First-principles data

Task: estimate the HSE result for Fe5Ni4Si3 (Imm2) (ordered Imm2 structure with 50% unlike-atom pairs) (remark: doubtful: it includes the strain energy of another functional's geometry).
Answer: energy difference ΔE with respect to the Imm2 arrangement having 67% dissimilar-atom pairs 122.4 meV per atom